demicheleite-(I) (BiSI) [Pnma, No. 62], (010) face, 8.3 Å thin film by r²SCAN => mean nearest-neighbor separation 2.682 angstrom, z_max − z_min of the slab's atomic positions 6.853 angstrom, closest atom–atom distance 2.524 angstrom
(001)-oriented wolframite-type ScTaO4 surface, 7.7 Å thin film by GGA-PBE => mean nearest-neighbor separation 1.938 angstrom, z_max − z_min of the slab's atomic positions 6.801 angstrom, closest atom–atom distance 1.856 angstrom
In2 S1 Se1 [R3m, No. 160], atomically thin sheet, 1 layer thick by PBE+D3(BJ) => mean nearest-neighbor separation 2.594 angstrom, distance between the outermost atomic planes 5.284 angstrom, unit-cell edge length a 3.936 angstrom
CrBr2Cl, sheet by GGA-PBEsol => mean nearest-neighbor separation 2.404 angstrom, distance between the outermost atomic planes 2.939 angstrom, unit-cell edge length a 6.126 angstrom, unit cell dimension b 10.77 angstrom, Br–neighbour distance averaged over the 2 closest atoms 2.475 angstrom, Cl–neighbour distance averaged over the 2 closest atoms 2.334 angstrom
Hf2VSe6 (hafnium vanadium selenide) [C2/m, No. 12], atomically thin sheet, 1 layer thick by PBE+D3(BJ) => mean nearest-neighbor separation 2.590 angstrom, distance between the outermost atomic planes 3.248 angstrom, unit-cell edge length a 3.599 angstrom, unit cell dimension b 18.70 angstrom
NbHfSe2Te2 [P2/m], sheet, 2 layers by rev-vdW-DF2 => mean nearest-neighbor separation 2.698 angstrom, distance between the outermost atomic planes 10.38 angstrom, mean interlayer d-spacing 6.577 angstrom
IrRh intermetallic [Pmmm, No. 47], (110) face, 6.7 Å thin film by GGA-PBE => mean nearest-neighbor separation 2.666 angstrom, z_max − z_min of the slab's atomic positions 4.357 angstrom, closest atom–atom distance 2.659 angstrom
AlGa3N4 (aluminum gallium nitride) [Cm, No. 8], (010) face, 6.3 Å thin film by GGA-PBEsol => mean nearest-neighbor separation 1.857 angstrom, z_max − z_min of the slab's atomic positions 4.855 angstrom, closest atom–atom distance 1.793 angstrom
(100)-oriented TiSi2-type TiGe2 surface, 7.6 Å thin film by GGA-PBE => mean nearest-neighbor separation 2.521 angstrom, z_max − z_min of the slab's atomic positions 6.176 angstrom, closest atom–atom distance 2.427 angstrom
(111)-oriented vacancy-ordered double perovskite Cs2WCl6 surface [Fm-3m, No. 225], 12.2 Å thin film by GGA-PBE => mean nearest-neighbor separation 2.678 angstrom, z_max − z_min of the slab's atomic positions 8.899 angstrom, closest atom–atom distance 2.385 angstrom
Hf2Si [I4/mcm], (100) surface, 12.9 Å film by LDA => mean nearest-neighbor separation 2.668 angstrom, z_max − z_min of the slab's atomic positions 11.38 angstrom, closest atom–atom distance 2.558 angstrom
TiNiSi2 (titanium nickel silicide) [Pmmn, No. 59], (001) face, 9.7 Å thin film by GGA-PBEsol => mean nearest-neighbor separation 2.355 angstrom, z_max − z_min of the slab's atomic positions 7.808 angstrom, closest atom–atom distance 2.282 angstrom